r2SCAN meta-GGA run on (110) tetragonal strontium titanate surface in P4mm, no. 99, terminated by a half-occupied layer of O, with SrTiO beneath finished: surface relaxation Δz of the outer O atoms (relative to the slab center, outward positive) = -0.34 Å